HfO₂ (hafnium dioxide) (Pca2₁, #29), Sc–Mg defect pair (Sc_Hf–Mg_Hf), charge 0, spin 1/2, about C1 symmetry, nucleus: Hf with 7 O at 2.07 to 2.23 Å, 2.12 Å from the atom with the most spin; PBEsol on HSE06 geometries (remark: a lower, rearranged state exists; the electron may be partly the host's own); site spin magnetisation (Voronoi-cell integration): -0.011 electrons